Simulation summary

LAK predicts that TiCu (space group R-3m) has a mean density of states in a window of roughly ±0.2 eV centred on E_F of 1.090 states/eV per atom and an average Fermi velocity of 3.672 10⁵ m/s.
DFT-PBEsol gives TiPtNi2Si4 (space group Pm) (on the lattice of ZrPtNi2Si4) a mean density of states in a window of roughly ±0.2 eV centred on E_F of 0.423 states/eV per atom.
AM05 predicts that TaSiC2 (space group P3m1) has a mean density of states in a window of roughly ±0.2 eV centred on E_F of 0.216 states/eV per atom.
DFT-PBEsol predicts that B2 MgSc (space group Pm-3m) has a mean density of states in a window of roughly ±0.2 eV centred on E_F of 1.214 states/eV per atom and an average Fermi velocity of 3.086 10⁵ m/s.